| compound | case | functional | remark | result |
|---|---|---|---|---|
| dissociation of adsorbed CH3N into CH3* and N* on Al-terminated Al3Ti(110) | - | harmonic transition-state theory on rev-vdW-DF2 | this method missed its lab check on barriers | log10 of the forward rate constant in s⁻¹ (200 °C) -4.9; log10 of the forward rate constant in s⁻¹ (300 °C) -1.7; log10 of the forward rate constant in s⁻¹ (400 °C) 0.6; log10 of the backward rate constant in s⁻¹ (300 °C, per site at unit coverages) -2.4 |
| amorphous MoO3 with 4.1 OH/nm² (model of the native oxide on Mo) | reaction O-H* + MoO2Cl2 → O-MoO2Cl* + HCl at a full inhibitor layer of butanethiol (bound by BuSH + OH* → C4H9S* + H2O; 4.1 per nm²), less one molecule per cell,, supercell area 1.46 nm², p_gas = 10 Pa | transition-state theory on r2SCAN+rVV10 | not checked against measurements; one patch of a glass that a learned potential made; with estimated vibrations | log10 of the net rate per site in s⁻¹, ignoring competing reactions (250 °C) 0.9; log10 of the net rate per site in s⁻¹, ignoring competing reactions (400 °C) 0.8; log10 of the net rate per site in s⁻¹, ignoring competing reactions (550 °C) 0.7 |